First-principles data

- orthorhombic CdO3Sr2 (Imm2, no. 44), Zn at the Cd position (Zn_Cd), 1 out of 5: DFT (r2SCAN) (remark: doubtful: it includes the strain energy of another functional's geometry) substitution energy -0.22 eV
- monoclinic Mo3ReS10Ta (Cm, no. 8): r2SCAN+D3(BJ) (remark: doubtful: the gap is so narrow that the bands may be crossed or inverted) theoretical band gap 0.13 eV